DFT results

[r2SCAN meta-GGA] Al1 Be2 Ga1 P6 Si2 in No. 1: formation energy per atom = -0.48 eV/atom
[GAM] Cu6InSn in P-6m2: formation energy per atom = -0.08 eV/atom